Simulation summary

Within r2SCAN, Tl₂W₂O₇ (P1̄, triclinic) is found to have a ΔE_f of -1.94 eV atom⁻¹.